formula & symmetry & theory & result \\
\hline
Li$_{2}$PdSi$_{2}$ & No. 141 & PBEsol & logarithmic average phonon frequency ω$_{log}$ 21.2 meV; intrinsic London penetration depth 41 nm; ξ$_{clean}$ 1160 nm; electron–phonon coupling constant times mean square phonon energy 328 meV² \\
Nb$_{2}$ReOs & No. 225 & PBEsol & logarithmic average phonon frequency ω$_{log}$ 15.4 meV; intrinsic London penetration depth 50 nm; ξ$_{clean}$ 29 nm; relative width of the superconducting gap distribution on the Fermi surface 46 %; electron–phonon coupling constant times mean square phonon energy 303 meV² \\
ordered Hf$_{0.25}$Zr$_{0.75}$ & No. 221 & PBEsol & logarithmic average phonon frequency ω$_{log}$ 11.4 meV; intrinsic London penetration depth 45 nm; ξ$_{clean}$ 25 nm; relative width of the superconducting gap distribution on the Fermi surface 10 %; electron–phonon coupling constant times mean square phonon energy 214 meV² \\
LiPbSn2 & P4/mmm & PBEsol & logarithmic average phonon frequency ω$_{log}$ 7.4 meV; intrinsic London penetration depth 35 nm; ξ$_{clean}$ 274 nm; relative width of the superconducting gap distribution on the Fermi surface 39 %; electron–phonon coupling constant times mean square phonon energy 79 meV² \\
RuZn3 & Pm-3m & PBEsol & logarithmic average phonon frequency ω$_{log}$ 12.5 meV; intrinsic London penetration depth 48 nm; ξ$_{clean}$ 3834 nm; electron–phonon coupling constant times mean square phonon energy 78 meV² \\
HfTcSb & No. 139 & PBEsol & logarithmic average phonon frequency ω$_{log}$ 15.2 meV; intrinsic London penetration depth 71 nm; ξ$_{clean}$ 1527 nm; electron–phonon coupling constant times mean square phonon energy 132 meV² \\
Re$_{2}$BeSi & No. 99 & PBEsol & logarithmic average phonon frequency ω$_{log}$ 22.6 meV; electron–phonon coupling constant times mean square phonon energy 158 meV² \\
LiHfRh$_{2}$ & No. 225 & PBEsol & logarithmic average phonon frequency ω$_{log}$ 15.2 meV; electron–phonon coupling constant times mean square phonon energy 67 meV² \\